Computed values

- oxygen vacancy (V_O) close to the interface between amorphous HfO2 and amorphous SiO2, at a depth of 1.5 Å in amorphous SiO2 from interface 1: HISS (remark: one site in one model; shallow levels aren't counted; the carrier is trapped on other atoms nearby) equilibrium charge state for EF = E_VBM of a-HfO2 2 e, stable charge state at the CBM of amorphous HfO2 -2 e